With DFT-r2SCAN, we obtain for the recoil ejection of SiH3 from the surface of H-passivated Si(110) (one H per top Si) with 3.2 per nm² of supplementary H (kick along the outward normal to the group SiH3 as a whole, which has 1 Si-Si bond to the surface and whose Si lies 0.91 Å below the highest atom, 1.25 nm² cell at 0 K) (remark: Bader's method divides the host's own bonds unreliably) a pre-kick Bader charge of the kicked Si of 1.93 e and a pre-recoil average Bader net charge of the silicon atoms bonded to it of 0.00 e.